Calculated properties

crystal, symmetry, theory, formation enthalpy [eV/atom]
EuAl2S4, "Cccm, No. 66", DFT (r2SCAN), -1.66
ScCoAl, "Cmcm, No. 63", DFT (r2SCAN), -0.45